Simulation summary

WC run on Ca6N2SbAs (Fm-3m) finished: cell volume per atom = 21.6 A^3/atom